{"formula": "amorphous Ga-Zn oxide (Ga:Zn = 1:1)", "case": "O atom (bonded to 3 Ga at 1.85 to 1.89 Å), defect-free, quenched sample 6", "xc": "r²SCAN with semicore states", "remark": "such values missed their lab check; a learned potential made the glass", "¹⁷O quadrupole coupling C_Q (eQV_zz/h) [MHz]": 6.37}
{"formula": "In-Zn-O in the amorphous phase (In:Zn at. ratio 1:1)", "case": "O atom (bonded to 1 In and 2 Zn; 3.33 Å from the defect) at an O vacancy with one H 2.0 Å away (charge -1; as H on metal; the missing O was bonded to 1 In and 3 Zn; the metals nearest to the vacant site are In at 1.6 Å, Zn at 1.9 Å, Zn at 2.1 Å, Zn at 2.6 Å and Zn at 3.3 Å)", "xc": "LAK on r²SCAN geometries", "remark": "such values missed their lab check; a learned potential made the glass; it may ionize in a larger cell; metals trap two of the electrons, and in HSE06 such forms are almost never as stable as charge +1", "¹⁷O quadrupole coupling C_Q (eQV_zz/h) [MHz]": 3.38}
{"formula": "amorphous 3:2:1 indium-gallium-zinc oxide", "case": "O atom (bonded to 3 In; 3.96 Å from the defect) at interstitial H (charge -1; as H on metal; nearest metals Ga at 1.5 Å, In at 2.3 Å, Ga at 3.4 Å, Ga at 3.7 Å and Zn at 3.8 Å)", "xc": "DFT-r2SCAN", "remark": "such values missed their lab check; a learned potential made the glass; usually not the lowest form at this charge; includes a lasting rearrangement of the glass", "¹⁷O quadrupole coupling C_Q (eQV_zz/h) [MHz]": 6.38, "η_Q": 0.12}
{"formula": "amorphous In-Ga oxide (In:Ga = 1:2)", "case": "O atom (neighbours Ga at 1.90 Å (which has 3 O), Ga at 1.91 Å (5 O), In at 2.14 Å (6 O); 2.98 Å from the defect) at an O vacancy holding one H (charge -1; as H on metal; the missing O was bonded to 3 Ga; nearest metals Ga at 1.9 Å, Ga at 2.2 Å, Ga at 2.5 Å, Ga at 2.5 Å and Ga at 2.9 Å)", "xc": "DFT-r2SCAN", "remark": "such values missed their lab check; a learned potential made the glass; metals trap two of the electrons, and in HSE06 such forms are almost never as stable as charge +1; includes a lasting rearrangement of the glass", "¹⁷O quadrupole coupling C_Q (eQV_zz/h) [MHz]": 5.63, "η_Q": 0.30}
{"formula": "amorphous In-Ga-Zn oxide (In:Ga:Zn = 10:1:1)", "case": "O atom (bonded to 3 In and 1 Zn; 3.45 Å from the defect) at an O vacancy holding two H (charge +2; as one H on metal and a hydroxyl; the missing O was bonded to 2 In and 1 Ga; nearest metals Ga at 1.8 Å, In at 2.0 Å, In at 2.3 Å, In at 3.2 Å and In at 3.5 Å)", "xc": "HSE06 on r²SCAN geometries", "remark": "such values missed their lab check; a learned potential made the glass; the sign means little, as η is near 1", "¹⁷O quadrupole coupling C_Q (eQV_zz/h) [MHz]": 2.45}
{"formula": "amorphous 1:4:1 indium-gallium-zinc oxide", "case": "O atom (bonded to 2 Ga and 1 Zn; to 3 Ga and 1 Zn without the defect; 2.70 Å from the defect) at an O vacancy (charge +2; the missing O was bonded to 2 Ga and 1 Zn; nearest metals Zn at 2.0 Å, Ga at 2.4 Å, Ga at 3.0 Å, Zn at 3.5 Å and In at 3.6 Å)", "xc": "HSE06 on r²SCAN geometries", "remark": "such values missed their lab check; a learned potential made the glass", "¹⁷O quadrupole coupling C_Q (eQV_zz/h) [MHz]": 4.95}
{"formula": "amorphous In-Ga-Zn oxide (In:Ga:Zn = 3:1:1)", "case": "O atom (bonded to 3 In; 2.96 Å from the defect) at interstitial H (charge -1; as H on metal; nearest metals In at 1.8 Å, In at 2.0 Å, Ga at 3.2 Å, Zn at 3.3 Å and Ga at 3.5 Å)", "xc": "HSE06 on r²SCAN geometries", "remark": "such values missed their lab check; a learned potential made the glass; usually not the lowest form at this charge", "¹⁷O quadrupole coupling C_Q (eQV_zz/h) [MHz]": 6.25}
{"formula": "amorphous Ga-Zn oxide (Ga:Zn = 5:1)", "case": "O atom (bonded to 3 Ga; 2.53 Å from the defect) at interstitial H (charge -1; as H on metal; nearest metals Ga at 1.6 Å, Ga at 1.6 Å, Ga at 2.9 Å, Ga at 3.0 Å and Ga at 3.3 Å)", "xc": "LAK on r²SCAN geometries", "remark": "such values missed their lab check; a learned potential made the glass; usually not the lowest form at this charge", "¹⁷O quadrupole coupling C_Q (eQV_zz/h) [MHz]": 4.92}
{"formula": "amorphous In-Ga oxide (In:Ga = 1:1)", "case": "O atom (bonded to 2 In and 1 Ga; 3.17 Å from the defect) at an O vacancy holding one H (charge -1; as H on metal; the missing O was bonded to 2 In and 2 Ga; nearest metals Ga at 2.3 Å, In at 2.3 Å, Ga at 2.5 Å, In at 2.7 Å and Ga at 2.8 Å)", "xc": "HSE06 on r²SCAN geometries", "remark": "such values missed their lab check; a learned potential made the glass; it may ionize in a larger cell; metals trap two of the electrons, and in HSE06 such forms are almost never as stable as charge +1", "¹⁷O quadrupole coupling C_Q (eQV_zz/h) [MHz]": 4.99}
{"formula": "In-Zn-O in the amorphous phase (In:Zn at. ratio 5:1)", "case": "O atom (bonded to 3 In; 2.64 Å from the defect) at interstitial H (charge -1; as H on metal; nearest metals In at 1.8 Å, In at 1.9 Å, In at 3.0 Å, In at 3.5 Å and Zn at 3.6 Å)", "xc": "LAK on r²SCAN geometries", "remark": "such values missed their lab check; a learned potential made the glass; usually not the lowest form at this charge", "¹⁷O quadrupole coupling C_Q (eQV_zz/h) [MHz]": 4.58}
{"formula": "a-InGaZnO₄ (cooling rate 3 K/ps)", "case": "O atom (bonded to 2 In and 2 Zn at 1.92 to 2.21 Å), defect-free, quenched sample 6", "xc": "LAK on r²SCAN geometries", "remark": "such values missed their lab check; a learned potential made the glass", "¹⁷O quadrupole coupling C_Q (eQV_zz/h) [MHz]": 2.24}
{"formula": "Ga-Zn-O in the amorphous phase (Ga:Zn at. ratio 2:1)", "case": "O atom (bonded to 3 Ga and 1 Zn; 3.37 Å from the defect) at interstitial H (charge -1; as a hydroxyl; nearest metals Ga at 2.4 Å, Ga at 2.4 Å, Ga at 2.7 Å, Zn at 2.8 Å and Ga at 3.1 Å)", "xc": "DFT-r2SCAN", "remark": "such values missed their lab check; a learned potential made the glass; metals trap two of the electrons; includes a lasting rearrangement of the glass", "¹⁷O quadrupole coupling C_Q (eQV_zz/h) [MHz]": 2.06, "η_Q": 0.31}
{"formula": "In-Ga-O in the amorphous phase (In:Ga at. ratio 1:5)", "case": "O atom (bonded to 3 Ga; 2.43 Å from the defect) (the higher in coupling of 2 such) at an O vacancy (charge +2; the missing O was bonded to 1 In and 2 Ga; nearest metals Ga at 2.2 Å, Ga at 2.4 Å, Ga at 2.8 Å, Ga at 2.8 Å and In at 2.9 Å)", "xc": "LAK on r²SCAN geometries", "remark": "such values missed their lab check; a learned potential made the glass", "¹⁷O quadrupole coupling C_Q (eQV_zz/h) [MHz]": 5.66}
{"formula": "amorphous In-Ga oxide (In:Ga = 2:1)", "case": "O atom (bonded to 2 In and 1 Ga at 1.92 to 2.18 Å), defect-free, quenched sample 4", "xc": "r²SCAN with semicore states", "remark": "such values missed their lab check; a learned potential made the glass", "¹⁷O quadrupole coupling C_Q (eQV_zz/h) [MHz]": 4.82}
{"formula": "amorphous 2:1:2 indium-gallium-zinc oxide", "case": "O atom (bonded to 1 In and 3 Zn at 1.95 to 2.10 Å), defect-free, quenched sample 5", "xc": "r²SCAN with semicore states", "remark": "such values missed their lab check; a learned potential made the glass", "¹⁷O quadrupole coupling C_Q (eQV_zz/h) [MHz]": 2.03}
{"formula": "amorphous 1:3:6 indium-gallium-zinc oxide", "case": "O atom (bonded to 2 In and 2 Zn at 1.90 to 2.33 Å), defect-free, quenched sample 8", "xc": "r²SCAN with semicore states", "remark": "such values missed their lab check; a learned potential made the glass", "¹⁷O quadrupole coupling C_Q (eQV_zz/h) [MHz]": -2.87}